* double perovskite Sr2SmNbO6: r2SCAN shifted to the HSE06 gap n (λ = 589 nm, E nearly ⊥ ab) 2.05, refractive index nb at 589 nm 2.06, refractive index n at 7° from [100] (λ = 589 nm) 2.06
* K2Sn(NH2)6 (R-3): DFT-r2SCAN second-order elastic constant C11 17.8 GPa, second-order elastic constant C12 6.8 GPa, second-order elastic constant C13 11.7 GPa, second-order elastic constant C33 44.5 GPa, second-order elastic constant C44 9.0 GPa, second-order elastic constant C14 2.2 GPa